the aqueous cleavage of the Ge-O bond of Ge(OH)3-OSiH3 (a cluster model of SiGe's oxide) by water (helped by NH3), 3 further explicit waters, etchant at 1 mol/L, associative path / LC-ωPBE-D3(BJ)/SMD//B3LYP-D4 (remark: this method missed its lab check) / Gibbs energy of the reactant complex relative to the separated reactants (25 °C): 26.2 kJ/mol / Gibbs energy of the first transition state relative to the separated reactants (Ge-O forms and H transfer, 25 °C): 33.2 kJ/mol / Gibbs energy of the intermediate relative to the separated reactants (adduct, 25 °C): 12.4 kJ/mol / Gibbs energy of the second transition state relative to the separated reactants (Ge-O breaks, 25 °C): 42.5 kJ/mol / Gibbs energy of the product complex relative to the separated reactants (25 °C): 19.2 kJ/mol
the aqueous cleavage of the Si-O bond of Si(OH)2F-OSiH3 (a cluster model of SiO2) by acetic acid, 3 further explicit waters, etchant at 1 mol/L, associative path / r2SCAN-D4/SMD//B3LYP-D4 (remark: this method missed its lab check) / Gibbs energy of the reactant complex relative to the separated reactants (25 °C): 8.8 kJ/mol / Gibbs energy of the first intermediate relative to the separated reactants (adduct, 25 °C): 40.3 kJ/mol / Gibbs energy of the second intermediate relative to the separated reactants (adduct, 25 °C): 62.4 kJ/mol / Gibbs energy of the third transition state relative to the separated reactants (Si-O breaks, 25 °C): 73.3 kJ/mol / Gibbs energy of the product complex relative to the separated reactants (25 °C): 39.4 kJ/mol